Calculated properties

LuNiZn₄ (P-6m2)
functional: DFT-r2SCAN
average Bader volume per Lu atom: 15.6 Å³
average Bader volume per Ni atom: 15.2 Å³
average Bader volume per Zn atom: 15.2 Å³